With HSE06@PBE, we obtain for an atomically thin sheet of YLuCl₆ (C2, #5) (N = 3 layers) an electron affinity of 2.8 eV. Calculations on ordered Bi₂S₂.₅Te₀.₅ (C2/m, #12) with PBE+D3 yield a hole mass (harmonic mean over directions) of 0.416 m_e. With LDA, we obtain for the neutral K vacancy (V(K)) in potassium chloroplatinite (P4/mmm, #123) (28-atom host supercell, chemical potentials taken from the elemental phases) (remark: doubtful: it includes the strain energy of another functional's geometry) a formation energy of 4.3 eV. Calculations on a neutral H vacancy (site 3 of 3) in LiCH3S3 (Pna21) (64-atom cell, from the pure elements) with PBE+D4 (remark: doubtful: it includes the strain energy of another functional's geometry) yield a formation energy of 1.7 eV. Calculations on a (001) thin film of indium metal (around 7 angstroms thick, outermost indium swapped out for iron) with PBE yield a spin polarisation near the Fermi level of -33.85 % and a largest spin moment on one atom of 2.737 μB. With rVV10, we obtain for WMo3Se4Te4 (Imm2) a lattice constant a of 3.474 Å, a lattice constant b of 27.66 Å and a lattice constant c of 6.000 Å. With PBE, we obtain for the neutral O vacancy (V(O)) (next to 2 Ir and 1 Ti) in TiIrO₄ (Cmmm, #65) (24-atom host supercell, chemical potentials taken from the elemental phases) a formation energy of 3.5 eV. Calculations on the SnGeSb₂Te₅ (010) surface (Cm, #8) (12.4 Å thick) with r2SCAN yield a mean distance to the nearest neighbour of 2.812 Å, a distance between the film's outermost nuclei of 9.853 Å and a shortest distance between two atoms of 2.722 Å. Calculations on Pt2GeSi (P21/m) with SevenNet-0 (machine-learned potential) (remark: without LO-TO splitting) yield a highest zone-center phonon frequency of 343 cm⁻¹. With optB88-vdW, we obtain for the Ti₂Ni₂GeSi (100) surface (Pmn2₁, #31) (5.5 Å thick) a density of states within about 0.2 eV of the Fermi level of 1.241 states/eV per atom. With LDA, we obtain for caesium bifluoride (I4/mcm, #140) a static dielectric constant of 6. With PBE, we obtain for Mg₅ZnSe₆ (Cmmm, #65) a lattice constant a of 5.485 Å, a lattice constant b of 16.45 Å and a lattice constant c of 5.485 Å.